HSE06 run on Y₃LuSc₄In₂N₁₀ in No. 5 finished: mixing enthalpy with respect to C2 Y₂Sc₂InN₅ and C2 Lu₂Sc₂InN₅ = 3.568 meV per atom